Simulation summary

| Crystal | Symmetry | Case | Method | Remark | Result |
|---|---|---|---|---|---|
| one N atom replacing one O atom in a-InGaZnO4 | - | oxygen position formerly bound to one zinc (1.91 Å) and three indium atoms (2.09, 2.18, 2.27 Å) | DFT-HSE06 | a learned potential made the glass; not checked against measurements, and a related check on crystals missed; one site in one model | transition level above valence band (+1/-1) 1.16 eV |
| CH3CH2CHCH2 adsorbed on Ru(0001) | - | - | r2SCAN+rVV10//rev-vdW-DF2 | the same calculation in rev-vdW-DF2 missed its lab check | adsorption energy (negative if bound) -1.92 eV; formation energy (against CH4(g) and H2(g)) 1.97 eV |
| ion-pair production in the gas phase (e + GaBr3(CO) → CO⁺ + GaBr3⁻ + e) | - | - | r2SCAN-D4//ωB97X-D3(BJ) | not checked against measurements | thermochemical threshold energy at 0 K 12.02 eV |
| bare, unpassivated (-111) surface of the monoclinic polymorph of ZrO2 | - | surface Zr atom (bonded to 7 O, and to F of the adsorbate; 1.4 Å below the adsorbate-free surface's top heavy atom) beside reacted hexafluorobutadiene (split into C4F4 (on O and Zr) and 2 × F (on Zr)), surface coverage 0.75 nm⁻² | r2SCAN on r2SCAN+rVV10 geometries | other products may be lower | Bader charge of Zr (ground state) 2.65 e; Bader charge of Zr (with the core hole, counting its charge) 2.70 e |
| GaN(0001) surface with hydrogen adatoms | - | reaction GaCl(g) + H* → GaHCl* (insertion in a surface bond) at a surface Ga atom, 3/4 ML H, 1.05 nm² supercell | r2SCAN+rVV10 | - | Ga-Ga distance at the transition state (a bond that the reaction forms) 2.86 Å; Ga-H distance at the transition state (a bond that the reaction forms) 1.56 Å; Ga-H distance at the transition state (a bond that the reaction breaks) 3.35 Å; lower bound on the transition state's imaginary frequency 129 cm-1 |
| AlMe2Cl adsorbed on Si(111), with one F on each top Si atom | - | coverage 0.87 per nm², intact | r2SCAN+rVV10 | an idealized termination; at best metastable, as a reacted form is lower in r2SCAN+rVV10 | vacuum level shift on adsorption -0.01 eV |
| amorphous SiO2 with 4.1 OH per nm² | - | reaction O-[C5H13O2Si]* + Ru(EtCp)(dmpd) → O-Ru(EtCp)* + [C5H13O2Si]dmpd (Ru(EtCp)(dmpd) = (2,4-dimethylpentadienyl)(ethylcyclopentadienyl)ruthenium) at a full inhibitor layer of trimethoxy(propyl)silane (bound by Si(nPr)(OMe)3 + H* → SiC5H13O2* + CH4O; 2.8 per nm²), less one molecule per cell,, 1.45 nm² cell | r2SCAN+rVV10 | not checked against measurements; a higher saddle may lie on the way; from a constrained structure, not a true saddle; one patch of a glass that a learned potential made; the slab has a lower form | transition-state energy (relative to the separated reactants) 2.06 eV; activation barrier (from the adsorbed state) 2.98 eV |
| tetragonal (P42/nmc) phase of ZrO2 doped with Gd on 12.5% of cation sites, with 3.12% of the O sites vacant for charge compensation | - | in-plane cell vectors of the polar phase's (001) plane scaled by 0% biaxial strain, own orientation of lowest energy, one special quasi-random Zr28Gd4O62 cell | DFT (LDA) | the same calculation in r2SCAN+rVV10 missed its lab check | mean static permittivity (at fixed strain) 37.3; static permittivity normal to the film (at fixed strain, with its fourfold axis in the film's plane) 35.7; lowest principal static permittivity (at fixed strain) 33.3; middle principal static permittivity (at fixed strain) 34.6; highest principal static permittivity (at fixed strain) 44.0 |
| 4H-carborundum | - | O_{i}–N_{i} pair, 4H polytype, charge +1, Cs symmetry, local vibrational mode: the 3rd highest of 5 found about its light atoms, shared by the defect's N and O | DFT-r2SCAN | - | isotope shift of the harmonic wavenumber (¹⁵N in place of ¹⁴N at the defect's N) -7.7 cm-1; isotope shift of the harmonic wavenumber (¹⁸O in place of ¹⁶O at the defect's O) -17.5 cm-1 |
| a-Al2O3 with OH coverage of 7.2 nm⁻² | - | Ti atom (bonded to 4 Cl, and to 2 O of the surface) of intact adsorbed TiCl4, surface coverage 0.90 nm⁻² | HSE06 ΔSCF on r2SCAN+rVV10 geometries | its lab check passed, but had no case like this; one small patch, and a learned potential made the glass; the surface is metastable, as it has a lower form; its calibration, in a metal, may not carry over; less sure, as electrons probably drifted into a level that the hole pulls down; less sure for a transition metal in a compound | core-level Ti 2p3/2 binding energy (from the vacuum level of the adsorbate-free surface, calibrated to one measured line) 463.41 eV |
| [Ru(OH)5(H2O)]⁻ in aqueous solution | - | octahedral, spin multiplicity 3 | ωB97M-V/SMD//B3LYP-D4 with 12 explicit outer waters | - | mean total intrinsic atomic orbital charge on the outer waters -0.43 e |
| cubic titanium(IV) carbide (TiC) | Fm-3m | Zn dissolved, chemical-potential range limited by precipitation of the pure elements or by vacancies forming spontaneously, without other compounds as competing phases | optB86b-vdW on r2SCAN geometries | not checked against measurements | equilibrium activation energy of diffusion as an interstitial, from its most stable site (Ti-rich) 6.05 eV; equilibrium activation energy of diffusion as an interstitial, from its most stable site (C-rich) 5.19 eV |
| CH3CCH adsorbed on Mo/Si-terminated tetragonal MoSi2(110) | - | - | rev-vdW-DF2 | - | shortest bond from adsorbate C to surface Si 1.87 Å; shortest bond from adsorbate C to surface Mo 2.30 Å; C-H bond length within the adsorbate 1.10 Å; longest C-C bond length within the adsorbate 1.51 Å |
| the gas-phase reaction Zr(OH)4 → Zr(OH)3 + OH | - | - | a collision-limit estimate on CCSD(T)//PBE0-D3(BJ) | not checked against measurements | log10 of an upper bound on the high-pressure rate constant in s⁻¹ (200 °C) -40.6; log10 of an upper bound on the high-pressure rate constant in s⁻¹ (300 °C) -30.7; log10 of an upper bound on the high-pressure rate constant in s⁻¹ (400 °C) -23.8 |
| clean molybdenum (110) surface | - | MoO2Cl2 adsorbed on a full inhibitor layer of butylphosphonic acid (bound by BuPO3H2 → PC4H10O3* + ½ H2; 5.9 per nm²), less one molecule per cell,, surface cell area 1.54 nm² | optB88-vdW//r2SCAN+rVV10 | not checked against measurements; the adsorbed precursor has a lower state, perhaps behind a barrier; the adsorbed precursor is ionized, so this holds only at about one per cell; the reference layer relaxed to a lower form | molecular adsorption energy (negative if bound) -1.19 eV |
| clean copper (100) surface | - | HfCl4 adsorbed on a full inhibitor layer of (dimethylamino)trimethylsilane (bound by SiMe3(NMe2) → SiC5H14N* + ½ H2; 2.0 per nm²), less one molecule per cell,, surface cell area 1.01 nm² | optB88-vdW//r2SCAN+rVV10 | not checked against measurements | molecular adsorption energy (negative if bound) -1.48 eV |